Calculated properties

At the ωB97M-V/SMD//B3LYP-D4 level, the aqueous oxidation of the Si-Si bond of SiH2(SiH3)-SiH3 (a cluster model of silicon) by HO2⁻ (4 further explicit waters, etchant at 1 mol/L, multistep oxidation) (remark: this method missed its lab check) shows a free energy of the pre-reaction complex with respect to the isolated reactants at 25 °C of 17.3 kJ mol⁻¹, a ΔG of TS1 for Si-O bond formation at 25 °C with respect to the separate reactants of 32.1 kJ mol⁻¹, a G_rel (intermediate, scissile bond intact, 25 °C, zero at separated reactants) of 17.2 kJ mol⁻¹, a relative Gibbs energy of TS2 at 25 °C (forming Si-O, breaking Si-Si and O-O, transferring H, separated reactants = 0) of 51.8 kJ mol⁻¹ and a free energy of the product complex with respect to the isolated reactants at 25 °C of -492.8 kJ mol⁻¹.
At the PBE0-D3(BJ)/SMD//B3LYP-D4 level, the wet-etch step in which H3PO4 in water breaks the Ti-O bond of the TiO2 cluster model Ti(OH)3-OTi(OH)3 (4 extra explicit H2O, [etchant] = 1 M, incoming ligand coordinates to the metal first) (remark: this method missed its lab check; includes the metal's uptake of water; the metal may hold too few waters; forms with a further bridge, which can be much lower, were left out) shows a free energy of the pre-reaction complex with respect to the isolated reactants at 25 °C of -14.5 kJ mol⁻¹, a ΔG of TS1 for Ti-O bond formation at 25 °C with respect to the separate reactants of -1.6 kJ mol⁻¹, a free energy at 25 °C of the intermediate with the bond unbroken and a new non-aqua ligand on the metal centre, relative to the isolated reactants of -25.7 kJ mol⁻¹, a Gibbs energy of the Ti–O cleavage transition state (TS2) at 25 °C measured from the reactants at infinite separation of 24.1 kJ mol⁻¹ and a free energy of the product complex with respect to the isolated reactants at 25 °C of 0.9 kJ mol⁻¹.
At the r2SCAN-D4/SMD//B3LYP-D4 level, H3PO4 cleavage of the Si-O bond of Si(CH2Cl)(CH3)2-OSiH3, a cluster model of a silylated oxide or low-k film, in water (direct reaction in 1 M etchant without forming an adduct, 3 extra explicit solvent waters) (remark: this method missed its lab check) shows a free energy of the pre-reaction complex with respect to the isolated reactants at 25 °C of 27.9 kJ mol⁻¹, a transition-state free energy relative to infinitely separated reactants at 25 °C (new Si–O bond forms as old Si–O bond breaks, with 3 H transfers) of 100.7 kJ mol⁻¹ and a free energy of the product complex with respect to the isolated reactants at 25 °C of 12.7 kJ mol⁻¹.
At the ωB97M-V/SMD//B3LYP-D4 level, Ge-Ge bond cleavage in Ge(GeH3)(OH)2-GeH3 (a cluster model of germanium) by HF2⁻ in aqueous solution (direct reaction in 1 M etchant without forming an adduct, 2 extra explicit solvent waters) (remark: this method missed its lab check) shows a free energy of the pre-reaction complex with respect to the isolated reactants at 25 °C of 18.4 kJ mol⁻¹, a G(TS1) − G(separated reactants) for Ge-F formation and Ge-Ge cleavage at 25 °C of 113.2 kJ mol⁻¹, an intermediate free energy referenced to the free reactants (bond broken, entering group bonded to the centre, 25 °C) of 104.9 kJ mol⁻¹, a Gibbs free energy of TS2 (3 H transfers) relative to the separated reactants at 25 °C of 124.8 kJ mol⁻¹ and a free energy of the product complex with respect to the isolated reactants at 25 °C of -10.4 kJ mol⁻¹.
According to ωB97M-V/SMD//B3LYP-D4, Si-Si bond cleavage in Si(SiH3)(OH)2-SiH3 (a cluster model of silicon) by F⁻ in aqueous solution (no added explicit waters, c(etchant) = 1 mol dm⁻³, via an associative pathway) (remark: this method missed its lab check; with so few waters the separated reactants lie too high, so the etchant seems too reactive) has a free energy of the pre-reaction complex with respect to the isolated reactants at 25 °C of -38.8 kJ mol⁻¹, a ΔG of TS1 for Si-F bond formation at 25 °C with respect to the separate reactants of -24.4 kJ mol⁻¹, a ΔG of the first intermediate (adduct) vs. separated reactants at 25 °C of -53.9 kJ mol⁻¹, a ΔG‡ of TS2 (Si–Si scission, 25 °C) measured from the separated reactants of -49.6 kJ mol⁻¹, a ΔG(IM2) relative to isolated reactants (bond cleaved, new group on central atom, T = 25 °C) of -58.6 kJ mol⁻¹ and a G_rel of the 3rd TS (H transfer, T = 25 °C, zero at separated reactants) of -53.9 kJ mol⁻¹.
According to ωB97M-V/C-PCM//B3LYP-D4, the oxidation reaction of Ge(OH)3-SiH3 (cluster representation of SiGe) at its Ge–Si bond with the aqueous H2O2/F⁻ system (+3 explicit H2O, [preassociated etchant] = 1 M, stepwise oxidation) (remark: this method missed its lab check) has a free energy of the pre-reaction complex with respect to the isolated reactants at 25 °C of 1.5 kJ mol⁻¹, a ΔG of TS1 for Si-F bond formation at 25 °C with respect to the separate reactants of 26.3 kJ mol⁻¹, a G_rel of the first intermediate (uncleaved bond) at 25 °C, referenced to the free reactants of 10.1 kJ mol⁻¹, a Gibbs energy of the Ge–Si cleavage transition state (TS2) at 25 °C measured from the reactants at infinite separation of 15.1 kJ mol⁻¹, a G(INT2) − G(separated reactants) at 25 °C (bond cleaved, no new bond in its place) of -33.9 kJ mol⁻¹ and a free energy of the third transition state (Si–O bond forming, hydrogen transfer) with respect to the isolated reactants at 25 °C of -18.3 kJ mol⁻¹.
At the r2SCAN-D4/SMD//B3LYP-D4 level, the aqueous-phase hydrolysis of the Si-O linkage by H3O⁺ in the Si(OH)F2-OSiH3 cluster representing SiO2 (with 1 more explicit water and 1 M etchant, adduct-forming associative path) (remark: this method missed its lab check; with so few waters the separated reactants lie too high, so the etchant seems too reactive) shows a free energy of the pre-reaction complex with respect to the isolated reactants at 25 °C of 30.4 kJ mol⁻¹, a ΔG of TS1 for Si-O bond formation at 25 °C with respect to the separate reactants of 63.9 kJ mol⁻¹, a ΔG of the first intermediate (adduct) vs. separated reactants at 25 °C of 59.4 kJ mol⁻¹, a Gibbs free energy change from the isolated reactants to the second transition state (hydrogen transfer) at 25 °C of 104.1 kJ mol⁻¹, a Gibbs free energy of the second intermediate (adduct) relative to the separated reactants at 25 °C of 85.9 kJ mol⁻¹ and a G_rel of the 3rd TS (Si–O bond scission with H transfer, T = 25 °C, zero at isolated reactants) of 82.6 kJ mol⁻¹.
At the ωB97M-V/SMD//B3LYP-D4 level, Si(OH)3–N(CH3)SiH3 + H2O (aqueous Si–N cleavage assisted by H3PO4, SiCN cluster model) (microsolvated by 3 extra waters, 1 mol/L etchant, associative route) (remark: this method missed its lab check) shows a free energy of the pre-reaction complex with respect to the isolated reactants at 25 °C of 16.3 kJ mol⁻¹, a ΔG of TS1 for Si-O bond formation at 25 °C with respect to the separate reactants of 31.6 kJ mol⁻¹, a ΔG of the first intermediate (adduct) vs. separated reactants at 25 °C of 20.8 kJ mol⁻¹, a Gibbs free energy of the second intermediate (adduct) relative to the separated reactants at 25 °C of 21.2 kJ mol⁻¹ and a free energy of the product complex with respect to the isolated reactants at 25 °C of -49.6 kJ mol⁻¹.
According to ωB97M-V/C-PCM//B3LYP-D4, the aqueous-phase hydrolysis of the Sc-N linkage by H3O⁺ in the ScF2(H2O)-NHSc(OH)2(H2O) cluster representing ScN (3 additional explicit water molecules, 1 M etchant, hydrolysis) (remark: this method missed its lab check; includes the metal's uptake of water; the metal may hold too few waters; forms with a further bridge, which can be much lower, were left out) has a free energy of the pre-reaction complex with respect to the isolated reactants at 25 °C of -167.6 kJ mol⁻¹, a ΔG_TS (relative to separated reactants, Sc-N breaking, H transfer, T = 25 °C) of -104.7 kJ mol⁻¹ and a free energy of the product complex with respect to the isolated reactants at 25 °C of -211.7 kJ mol⁻¹.
According to DLPNO-CCSD(T)/CBS//B3LYP-D4 plus ωB97M-V/SMD solvation, aqueous Si-O scission with OH⁻ as the etching species (Si(OSiH3)(OH)2-OSiH3 cluster for SiO2) (microsolvated by 2 extra waters, 1 mol/L etchant, associative route) (remark: this method missed its lab check) has a free energy of the pre-reaction complex with respect to the isolated reactants at 25 °C of -26.0 kJ mol⁻¹, a G_rel of the Si–O bond-forming, H-transfer transition state TS1 (25 °C, zero at separated reactants) of 32.1 kJ mol⁻¹, a Gibbs free energy change for forming the intermediate adduct from the separated reactants at 25 °C of -10.6 kJ mol⁻¹, a Gibbs energy of the Si–O cleavage transition state (TS2) at 25 °C measured from the reactants at infinite separation of 21.2 kJ mol⁻¹ and a free energy of the product complex with respect to the isolated reactants at 25 °C of -22.4 kJ mol⁻¹.
At the PBE0-D3(BJ)/SMD//B3LYP-D4 level, the aqueous cleavage of the Zn-O bond of Zn(OH)(H2O)2-OZn(OH)(H2O)2 (a cluster model of an oxide of In, Ga, Zn or Sn, such as IGZO or ITO) by HF with H3O⁺ (3 further explicit waters, etchant at 1 mol/L, its parts already together, a path on which the metal first binds the new group) (remark: this method missed its lab check; includes the metal's uptake of water; the metal may hold too few waters; forms with a further bridge, which can be much lower, were left out) shows a free energy of the pre-reaction complex with respect to the isolated reactants at 25 °C of -89.0 kJ mol⁻¹, a ΔG of TS1 for Zn-F bond formation at 25 °C with respect to the separate reactants of -78.2 kJ mol⁻¹ and a Gibbs energy of the Zn–O cleavage transition state (TS2) at 25 °C measured from the reactants at infinite separation of -60.4 kJ mol⁻¹.
According to DLPNO-CCSD(T)/CBS//B3LYP-D4 plus ωB97M-V/SMD solvation, the Si–H oxidation reaction between SiH(OH)2-H and CH3C(O)OOH in water (3 additional explicit water molecules, 1 M etchant, stepwise oxidation) (remark: this method missed its lab check) has a free energy of the pre-reaction complex with respect to the isolated reactants at 25 °C of 18.6 kJ mol⁻¹, a Gibbs activation energy ΔG‡ of TS1 measured from the separate reactants (3 H transfers with formation of the Si-O bond, 25 °C) of 77.8 kJ mol⁻¹, a ΔG of the first intermediate (adduct) vs. separated reactants at 25 °C of 39.6 kJ mol⁻¹, a Gibbs free energy of the second intermediate (adduct) relative to the separated reactants at 25 °C of 70.8 kJ mol⁻¹, a Gibbs energy of the third transition state relative to the separated reactants (H-O forms, Si-H breaks and O-O breaks, 25 °C) of 96.8 kJ/mol and a free energy of the product complex with respect to the isolated reactants at 25 °C of -447.6 kJ mol⁻¹.
According to ωB97M-V/C-PCM//B3LYP-D4, the aqueous cleavage of the Ge-Si bond of GeH2-Si on an edge of a ten-atom cage cut from silicon and capped with H, as on a (100) face, with Si elsewhere (a cluster model of SiGe) by HF2⁻ (direct reaction in 1 M etchant without forming an adduct, 3 extra explicit solvent waters) (remark: this method missed its lab check) has a free energy of the pre-reaction complex with respect to the isolated reactants at 25 °C of 37.7 kJ mol⁻¹, a Gibbs energy at 25 °C of the activated complex (forming Ge···F, breaking Ge···Si, transfer of H) minus that of the isolated reactants of 162.5 kJ mol⁻¹ and a free energy of the product complex with respect to the isolated reactants at 25 °C of 44.4 kJ mol⁻¹.
According to r2SCAN-D4/SMD//B3LYP-D4, the cleavage of the Si–H bond in Si(SiH3)2F-H (Si cluster model) by aqueous NH2O⁻ (microsolvated by 3 extra waters, 1 mol/L etchant, associative route) (remark: this method missed its lab check) has a free energy of the pre-reaction complex with respect to the isolated reactants at 25 °C of 21.2 kJ mol⁻¹, a ΔG of the first intermediate (adduct) vs. separated reactants at 25 °C of -21.5 kJ mol⁻¹, a Gibbs free energy change ΔG on going from the separated reactants to the second TS (Si–O bond formation) at 25 °C of 15.8 kJ mol⁻¹, a Gibbs free energy of the second intermediate (adduct) relative to the separated reactants at 25 °C of -2.1 kJ mol⁻¹, a G(TS3) − G(separated reactants), Si–H breaks, H transfers, 25 °C of 17.3 kJ mol⁻¹ and a free energy of the product complex with respect to the isolated reactants at 25 °C of -108.4 kJ mol⁻¹.
According to LC-ωPBE-D3(BJ)/SMD//B3LYP-D4, zinc–oxygen bond breaking in Zn(OH)(H2O)2–OIn(OH)2(H2O) on reaction with HF in water (cluster model of an oxide of indium, gallium, zinc or tin, for example IGZO or ITO) (3 extra explicit H2O, [etchant] = 1 M, incoming ligand coordinates to the metal first) (remark: this method missed its lab check; includes the metal's uptake of water; the metal may hold too few waters; forms with a further bridge, which can be much lower, were left out) has a free energy of the pre-reaction complex with respect to the isolated reactants at 25 °C of -28.4 kJ mol⁻¹, a ΔG of TS1 for Zn-F bond formation at 25 °C with respect to the separate reactants of -14.3 kJ mol⁻¹, a free energy at 25 °C of the intermediate with the bond unbroken and a new non-aqua ligand on the metal centre, relative to the isolated reactants of -39.2 kJ mol⁻¹, a ΔG(TS2) relative to separated reactants at 25 °C, Zn–O forms and Zn–O breaks of 0.9 kJ mol⁻¹ and a free energy of the product complex with respect to the isolated reactants at 25 °C of -26.6 kJ mol⁻¹.
According to LC-ωPBE-D3(BJ)/SMD//B3LYP-D4, the aqueous cleavage of the Ge-Si bond of GeH2(OH)-SiH3 (a cluster model of SiGe) by F⁻ with NH4⁺ (3 further explicit waters, etchant at 1 mol/L, its parts already together, associative path) (remark: this method missed its lab check) has a free energy of the pre-reaction complex with respect to the isolated reactants at 25 °C of 25.8 kJ mol⁻¹, a ΔG of the first intermediate (adduct) vs. separated reactants at 25 °C of 33.3 kJ mol⁻¹, a ΔG(IM2) relative to isolated reactants (bond cleaved, new group on central atom, T = 25 °C) of 149.1 kJ mol⁻¹, a G_rel of the 3rd TS (H transfer, T = 25 °C, zero at separated reactants) of 148.6 kJ mol⁻¹ and a free energy of the product complex with respect to the isolated reactants at 25 °C of 30.4 kJ mol⁻¹.
At the LC-ωPBE-D3(BJ)/SMD//B3LYP-D4 level, the aqueous cleavage of the Si-Si bond of SiH3-SiH3 (a cluster model of silicon) by HF2⁻ (6 further explicit waters, etchant at 1 mol/L, direct path with no adduct) (remark: this method missed its lab check) shows a free energy of the pre-reaction complex with respect to the isolated reactants at 25 °C of 28.8 kJ mol⁻¹, a Gibbs energy at 25 °C of the activated complex (forming Si···F, breaking Si···Si, transfer of 2 H) minus that of the isolated reactants of 112.5 kJ mol⁻¹ and a free energy of the product complex with respect to the isolated reactants at 25 °C of -60.9 kJ mol⁻¹.
According to DLPNO-CCSD(T)/CBS//B3LYP-D4 plus ωB97M-V/SMD solvation, the aqueous cleavage of the Si-N bond of SiF3-N(SiH3)2 (a cluster model of silicon nitride) by HF2⁻ (1 further explicit water, etchant at 1 mol/L, associative path) (remark: this method missed its lab check; with so few waters the separated reactants lie too high, so the etchant seems too reactive) has a free energy of the pre-reaction complex with respect to the isolated reactants at 25 °C of 40.7 kJ mol⁻¹, a ΔG of the first intermediate (adduct) vs. separated reactants at 25 °C of -23.1 kJ mol⁻¹, a TS2 free energy at 25 °C referenced to infinitely separated reactants (Si-O bond forming, 2 H transfers) of 26.3 kJ mol⁻¹, a Gibbs free energy of the second intermediate (adduct) relative to the separated reactants at 25 °C of -22.2 kJ mol⁻¹, a Gibbs free energy of TS3 (Si-N bond cleavage) relative to the separated reactants at 25 °C of -24.7 kJ mol⁻¹ and a free energy of the product complex with respect to the isolated reactants at 25 °C of -66.7 kJ mol⁻¹.
At the r2SCAN-D4/SMD//B3LYP-D4 level, the aqueous-phase reaction of F⁻/NH4⁺ with the low-k OSG model cluster Si(CH3)2(OH)–OSiH3 that breaks the Si–O bond (explicit solvation by 3 extra waters, 1 molar etchant in preassociated form, associative channel) (remark: this method missed its lab check) shows a free energy of the pre-reaction complex with respect to the isolated reactants at 25 °C of 16.0 kJ mol⁻¹, a ΔG of TS1 for Si-F bond formation at 25 °C with respect to the separate reactants of 63.2 kJ mol⁻¹, a Gibbs free energy change for forming the intermediate adduct from the separated reactants at 25 °C of 56.0 kJ mol⁻¹, a Gibbs energy of the Si–O cleavage transition state (TS2) at 25 °C measured from the reactants at infinite separation of 71.8 kJ mol⁻¹ and a free energy of the product complex with respect to the isolated reactants at 25 °C of 25.0 kJ mol⁻¹.
According to PBE0-D3(BJ)/SMD//B3LYP-D4, Sc–O bond cleavage by HF in the scandium silicate cluster model Sc(OH)2(H2O)-OSi(OH)3 in aqueous solution (3 extra explicit H2O, [etchant] = 1 M, incoming ligand coordinates to the metal first) (remark: this method missed its lab check; includes the metal's uptake of water; the metal may hold too few waters; forms with a further bridge, which can be much lower, were left out) has a free energy of the pre-reaction complex with respect to the isolated reactants at 25 °C of -57.2 kJ mol⁻¹, a ΔG of TS1 for Sc-F bond formation at 25 °C with respect to the separate reactants of -34.6 kJ mol⁻¹, a free energy at 25 °C of the intermediate with the bond unbroken and a new non-aqua ligand on the metal centre, relative to the isolated reactants of -81.6 kJ mol⁻¹, a Gibbs energy of the Sc–O cleavage transition state (TS2) at 25 °C measured from the reactants at infinite separation of -29.2 kJ mol⁻¹ and a free energy of the product complex with respect to the isolated reactants at 25 °C of -68.8 kJ mol⁻¹.
According to ωB97M-V/C-PCM//B3LYP-D4, the wet-etch step in which HF in water breaks the Si-Ge bond of the SiGe cluster model SiH2(GeH3)-GeH3 (microsolvated by 6 extra waters, 1 mol/L etchant, associative route) (remark: this method missed its lab check) has a free energy of the pre-reaction complex with respect to the isolated reactants at 25 °C of 43.6 kJ mol⁻¹, a ΔG of TS1 for Si-F bond formation at 25 °C with respect to the separate reactants of 87.2 kJ mol⁻¹, a ΔG of the first intermediate (adduct) vs. separated reactants at 25 °C of 82.3 kJ mol⁻¹, a ΔG(IM2) relative to isolated reactants (bond cleaved, new group on central atom, T = 25 °C) of 98.6 kJ mol⁻¹ and a free energy of the product complex with respect to the isolated reactants at 25 °C of -24.8 kJ mol⁻¹.
According to LC-ωPBE-D3(BJ)/SMD//B3LYP-D4, the breaking of the Si-N bond of the SiN_x model cluster Si(NH2)2F-N(SiH3)2 by the H3PO4/H3O⁺ pair in water (explicit solvation by 3 extra waters, 1 molar etchant in preassociated form, associative channel) (remark: this method missed its lab check) has a free energy of the pre-reaction complex with respect to the isolated reactants at 25 °C of -8.8 kJ mol⁻¹, a ΔG of the first intermediate (adduct) vs. separated reactants at 25 °C of -35.7 kJ mol⁻¹, a Gibbs free energy change from the isolated reactants to the second transition state (hydrogen transfer) at 25 °C of -38.1 kJ mol⁻¹, a Gibbs free energy of the second intermediate (adduct) relative to the separated reactants at 25 °C of -71.1 kJ mol⁻¹, a ΔG(INT3, adduct) vs. separated reactants at 25 °C of -97.0 kJ mol⁻¹ and a G(INT4, adduct) − G(separated reactants) at 25 °C of -94.1 kJ mol⁻¹.
At the PBE0-D3(BJ)/SMD//B3LYP-D4 level, B–O bond breaking by HF2⁻(aq) in the B(OH)2-OSi(OH)3 cluster model of borosilicate glass (microsolvated by 4 extra waters, 1 mol/L etchant, associative route) (remark: this method missed its lab check) shows a free energy of the pre-reaction complex with respect to the isolated reactants at 25 °C of -3.1 kJ mol⁻¹, a G_rel of the B–F bond-forming, H-transfer transition state TS1 (25 °C, zero at separated reactants) of 34.4 kJ mol⁻¹, a Gibbs free energy change for forming the intermediate adduct from the separated reactants at 25 °C of 0.4 kJ mol⁻¹, a Gibbs free energy ΔG at 25 °C of the second transition state, in which the B–O bond breaks and H is transferred, referenced to infinitely separated reactants of 31.5 kJ mol⁻¹ and a free energy of the product complex with respect to the isolated reactants at 25 °C of 8.0 kJ mol⁻¹.
According to LC-ωPBE-D3(BJ)/SMD//B3LYP-D4, the aqueous cleavage of the Si-Ge bond of SiH(GeH3)(OH)-GeH3 (a cluster model of SiGe) by HF with H3O⁺ (3 further explicit waters, etchant at 1 mol/L, its parts already together, associative path) (remark: this method missed its lab check) has a free energy of the pre-reaction complex with respect to the isolated reactants at 25 °C of 20.0 kJ mol⁻¹, a Gibbs activation energy ΔG‡ of TS1 measured from the separate reactants (2 H transfers with formation of the Si-F bond, 25 °C) of 43.0 kJ mol⁻¹, a Gibbs free energy change for forming the intermediate adduct from the separated reactants at 25 °C of 21.6 kJ mol⁻¹, a ΔG(separated reactants → TS2) for Si–Ge bond cleavage with 2 transfers of H at 25 °C of 110.3 kJ mol⁻¹ and a free energy of the product complex with respect to the isolated reactants at 25 °C of -78.7 kJ mol⁻¹.
At the ωB97M-V/C-PCM//B3LYP-D4 level, the aqueous reaction SiF3-N(SiH3)2 + OH⁻ (Si–N scission, SiN_x cluster model) (with 1 more explicit water and 1 M etchant, adduct-forming associative path) (remark: this method missed its lab check; with so few waters the separated reactants lie too high, so the etchant seems too reactive) shows a free energy of the pre-reaction complex with respect to the isolated reactants at 25 °C of 34.1 kJ mol⁻¹, a Gibbs free energy change for forming the intermediate adduct from the separated reactants at 25 °C of -126.6 kJ mol⁻¹, a ΔG(separated reactants → TS2) for Si–N bond cleavage with 2 transfers of H at 25 °C of -28.6 kJ mol⁻¹ and a free energy of the product complex with respect to the isolated reactants at 25 °C of -141.9 kJ mol⁻¹.
At the ωB97M-V/SMD//B3LYP-D4 level, aqueous-phase Si–P bond scission in the cluster model SiH2(OH)–PH2 of P-doped Si, etchant NH2O⁻ (microsolvated by 3 extra waters, 1 mol/L etchant, associative route) (remark: this method missed its lab check) shows a free energy of the pre-reaction complex with respect to the isolated reactants at 25 °C of -19.4 kJ mol⁻¹, a ΔG of TS1 for Si-O bond formation at 25 °C with respect to the separate reactants of 14.3 kJ mol⁻¹, a ΔG of the first intermediate (adduct) vs. separated reactants at 25 °C of -14.6 kJ mol⁻¹, a Gibbs energy of the Si–P cleavage transition state (TS2) at 25 °C measured from the reactants at infinite separation of -3.5 kJ mol⁻¹, a ΔG(IM2) relative to isolated reactants (bond cleaved, new group on central atom, T = 25 °C) of -21.7 kJ mol⁻¹ and a G_rel of the 3rd TS (H transfer, T = 25 °C, zero at separated reactants) of -18.7 kJ mol⁻¹.
At the PBE0-D3(BJ)/SMD//B3LYP-D4 level, H3PO4-promoted Si–O bond cleavage by water in the titanium silicate cluster Si(OH)3-OTi(OH)3 in aqueous solution (microsolvated by 3 extra waters, 1 mol/L etchant, associative route) (remark: this method missed its lab check; includes the metal's uptake of water; the metal may hold too few waters; forms with a further bridge, which can be much lower, were left out) shows a free energy of the pre-reaction complex with respect to the isolated reactants at 25 °C of -20.2 kJ mol⁻¹, a Gibbs activation energy ΔG‡ of TS1 measured from the separate reactants (2 H transfers with formation of the Si-O bond, 25 °C) of 54.2 kJ mol⁻¹, a Gibbs free energy change for forming the intermediate adduct from the separated reactants at 25 °C of 50.0 kJ mol⁻¹, a Gibbs energy of the Si–O cleavage transition state (TS2) at 25 °C measured from the reactants at infinite separation of 67.1 kJ mol⁻¹ and a free energy of the product complex with respect to the isolated reactants at 25 °C of 9.6 kJ mol⁻¹.
According to r2SCAN-D4/SMD//B3LYP-D4, the aqueous cleavage of the Si-Si bond of Si(SiH3)(OH)2-SiH3 (a cluster model of silicon) by HF2⁻ (1 further explicit water, etchant at 1 mol/L, associative path) (remark: this method missed its lab check; with so few waters the separated reactants lie too high, so the etchant seems too reactive) has a free energy of the pre-reaction complex with respect to the isolated reactants at 25 °C of -1.7 kJ mol⁻¹, a ΔG of the first intermediate (adduct) vs. separated reactants at 25 °C of 19.8 kJ mol⁻¹, a ΔG‡ of TS2 (Si–Si scission, 25 °C) measured from the separated reactants of 53.1 kJ mol⁻¹, a ΔG(IM2) relative to isolated reactants (bond cleaved, new group on central atom, T = 25 °C) of 22.4 kJ mol⁻¹, a ΔG(TS3, 2 H transfers) vs. separated reactants at 25 °C of 21.7 kJ mol⁻¹ and a free energy of the product complex with respect to the isolated reactants at 25 °C of -105.7 kJ mol⁻¹.
At the r2SCAN-D4/SMD//B3LYP-D4 level, the aqueous cleavage of the Si-O bond of Si(OH)2-O in the ring Si(OH)2O(SiH2O) (a cluster model of strained SiO2) by two HF (3 further explicit waters, etchant at 1 mol/L, its parts already together, associative path) (remark: this method missed its lab check) shows a free energy of the pre-reaction complex with respect to the isolated reactants at 25 °C of 11.8 kJ mol⁻¹, a Gibbs activation energy ΔG‡ of TS1 measured from the separate reactants (4 H transfers with formation of the Si-F bond, 25 °C) of 25.5 kJ mol⁻¹, a Gibbs free energy change for forming the intermediate adduct from the separated reactants at 25 °C of -16.7 kJ mol⁻¹ and a free energy of the product complex with respect to the isolated reactants at 25 °C of -103.7 kJ mol⁻¹.
At the ωB97M-V/SMD//B3LYP-D4 level, the aqueous-phase hydrolysis of the In-As linkage by H3O⁺ in the In(OH)2(H2O)-AsH2 cluster representing InAs (4 additional explicit water molecules, 1 M etchant, hydrolysis) (remark: this method missed its lab check; includes the metal's uptake of water; the metal may hold too few waters) shows a free energy of the pre-reaction complex with respect to the isolated reactants at 25 °C of -48.1 kJ mol⁻¹, a Gibbs energy of TS1 with respect to the separated reactants at 25 °C, step with 3 H transfers of 47.6 kJ mol⁻¹, a Gibbs free energy of the intermediate (bond intact, no new ligand other than water on the metal) relative to the separated reactants at 25 °C of -9.5 kJ mol⁻¹, a Gibbs energy of the In–As cleavage transition state (TS2) at 25 °C measured from the reactants at infinite separation of 10.6 kJ mol⁻¹ and a free energy of the product complex with respect to the isolated reactants at 25 °C of -12.1 kJ mol⁻¹.
At the r2SCAN-D4/SMD//B3LYP-D4 level, the aqueous cleavage of the Si-Si bond of SiHF-Si on an edge of a ten-atom cage cut from silicon and capped with H, as on a (100) face (a cluster model of silicon) by NH2O⁻ (3 further explicit waters, etchant at 1 mol/L, associative path) (remark: this method missed its lab check) shows a free energy of the pre-reaction complex with respect to the isolated reactants at 25 °C of 16.9 kJ mol⁻¹, a ΔG of the first intermediate (adduct) vs. separated reactants at 25 °C of -35.9 kJ mol⁻¹, a ΔG(TS2, Si–O formation + H transfer) vs. separated reactants at 25 °C of 4.9 kJ mol⁻¹, a Gibbs free energy of the second intermediate (adduct) relative to the separated reactants at 25 °C of -14.0 kJ mol⁻¹, a Gibbs free energy of TS3 relative to separated reactants (Si–Si cleavage, 25 °C) of -12.4 kJ mol⁻¹ and a free energy of the third intermediate, with the bond cleaved and a new group attached to the centre, with respect to the isolated reactants at 25 °C of -29.5 kJ mol⁻¹.
At the PBE0-D3(BJ)/SMD//B3LYP-D4 level, Ge-Ge bond cleavage in GeH(OH)2-GeH3 (a cluster model of germanium) by NH2O⁻ in aqueous solution (microsolvated by 3 extra waters, 1 mol/L etchant, associative route) (remark: this method missed its lab check) shows a free energy of the pre-reaction complex with respect to the isolated reactants at 25 °C of -1.5 kJ mol⁻¹, a ΔG of the first intermediate (adduct) vs. separated reactants at 25 °C of 10.7 kJ mol⁻¹, a ΔG‡ of TS2 (Ge–Ge scission, 25 °C) measured from the separated reactants of 71.5 kJ mol⁻¹, a ΔG(IM2) relative to isolated reactants (bond cleaved, new group on central atom, T = 25 °C) of 50.6 kJ mol⁻¹, a G_rel of the 3rd TS (H transfer, T = 25 °C, zero at separated reactants) of 67.0 kJ mol⁻¹ and a free energy of the product complex with respect to the isolated reactants at 25 °C of 11.2 kJ mol⁻¹.